Computed values

| crystal | system | theory | remark | result |
|---|---|---|---|---|
| free-standing HfO2 slab (parent phase: tetragonal P42/nmc, orientation: (101), cation layers: 6) | surface cell repeated 1 by 2, nothing adsorbed, indexed using cell edges of 3.6, 3.6 and 5.2 Å | r²SCAN+rVV10 | not checked against measurements; it may have no barrier to the lower form; only metastable | mean bond length of O bound to 2 cations (at the surface) 2.04 Å; mean Bader charge of O bound to 2 cations (at the surface) -1.28 e; mean bond length of O bound to 3 cations (at the surface) 2.19 Å; mean Bader charge of O bound to 3 cations (at the surface) -1.34 e; mean bond length of O bound to 4 cations (at the surface) 2.20 Å; mean Bader charge of O bound to 4 cations (at the surface) -1.34 e |
| vacuum-separated Hf0.5Zr0.5O2 (001) slab containing 6 cation planes and constructed from the non-centrosymmetric orthorhombic structure (space group Pca2_1) | polar axis c, Hf and Zr in alternate planes, at +1.5% biaxial strain, with 1 × (OH⁻ added on the positive face and H⁺ added on the negative face) per 27 Å² cell | r²SCAN+rVV10 | not checked against measurements | mean bond length of O bound to 2 cations (at the polarization's positive face) 2.00 Å; mean Bader charge of O bound to 2 cations (at the polarization's positive face) -1.29 e; mean bond length of O bound to 4 cations (at the polarization's positive face) 2.23 Å; mean Bader charge of O bound to 4 cations (at the polarization's positive face) -1.37 e; mean bond length of OH bound to 2 cations (at the polarization's positive face) 2.27 Å; mean Bader charge of OH bound to 2 cations (at the polarization's positive face) -0.71 e |
| vacuum-separated ZrO2 (001) slab containing 2 cation planes and constructed from the non-centrosymmetric orthorhombic structure (space group Pca2_1) | bulk P ∥ c, 1×2 cell, 1 × (O²⁻ addition at the +P face, O²⁻ removal at the −P face) per 53 Å² cell, ±P as cut | r²SCAN+rVV10 | not checked against measurements; the film left that phase as it relaxed, and what it became depends on the search | mean bond length of O bound to 2 cations (at the polarization's positive face) 1.97 Å; mean Bader charge of O bound to 2 cations (at the polarization's positive face) -1.22 e; mean bond length of O bound to 3 cations (at the polarization's positive face) 2.15 Å; mean Bader charge of O bound to 3 cations (at the polarization's positive face) -1.35 e |
| a free-standing (110) film of 2 cation layers cut from rutile (P42/mnm) TiO2 | bare | r²SCAN+rVV10 | not checked against measurements | mean bond length of O bound to 2 cations (at the surface) 1.81 Å; mean Bader charge of O bound to 2 cations (at the surface) -1.02 e; mean bond length of O bound to 3 cations (at the surface) 1.98 Å; mean Bader charge of O bound to 3 cations (at the surface) -1.21 e |
| unsupported monoclinic θ-Al2O3(001) film (C2/m, 2 cation layers) | indexed with a = 11.8 Å, b = 2.9 Å, c = 5.6 Å, no adsorbates | r²SCAN+rVV10 | not checked against measurements; the film left that phase as it relaxed, and what it became depends on the search | mean bond length of O bound to 2 cations (at the surface) 1.71 Å; mean Bader charge of O bound to 2 cations (at the surface) -1.62 e; mean bond length of O bound to 3 cations (at the surface) 1.81 Å; mean Bader charge of O bound to 3 cations (at the surface) -1.68 e |